Formula, Symmetry, Case, Functional, Cell volume per atom [Å^3/atom]
Co3Cd2, P4/mmm, -, GGA-PBEsol, 13.8
UGe₂, Cmmm, +1.5% biaxial strain in the (100) plane, GGA-PBEsol, 19.5
In5Te6, C2/m, -4.5% biaxial strain in the (010) plane, PET-OMAD-S (machine-learned potential), 28.4
Hf₄GaO₈, F-43m, -0.5% biaxial strain in the (001) plane, HSE03, 15.1